DFT results

r²SCAN run on tetragonal Mn2Sr2OSe2F2 (103) (I4/mmm, No. 139) finished: surface energy per unit area = 0.65 J m⁻²